Calculated properties

Task: estimate the r²SCAN result for Sc4PtNi2Al (R-3m) ((0001)-plane biaxial strain: -0.5%).
Answer: strain normal to the (0001) plane 0.475 %